Q: What does r²SCAN give for SrInAlTe4 in P4/nbm?
A: The theoretical minimum direct energy gap is 1.43 eV.

Task: estimate the r2SCAN+U result for bismuth tungsten oxide (Bi17W3O34) in P1.
Answer: D_calc 8.83 g cm⁻³ and E_compound − E_competing phases 49 meV/atom